{"compound": "Na3LiSe4", "space_group": "Amm2", "method": "HSE", "E_f [eV atom⁻¹]": -0.87}
{"compound": "Mn₂InGe", "space_group": "P4/mmm, No. 123", "method": "PET-OMat-S (machine-learned potential)", "E_f [eV atom⁻¹]": 0.11}